Computed values

When trigonal ordered Ti₀.₅Hf₀.₅S₂ (space group P3m1, no. 156) is calculated with PBE+D3(BJ) (remark: doubtful: the gap is so narrow that the bands may be inverted), the mh* (harmonic average over directions) is 0.605 mₑ.